Calculations on ordered Na0.5Li0.5YCl4 (Cmmm) with r2SCAN+rVV10 shifted to the HSE06 gap yield a RI at 589 nm (along a) of 1.77, a refractive index for 589 nm light polarised parallel to the b-axis of 1.71 and a refractive index n in the crystallographic c direction at λ = 589 nm of 1.75. With r2SCAN+rVV10, we obtain for C12H12O2 (P21/c) an electron effective mass m* of 1.90 mₑ.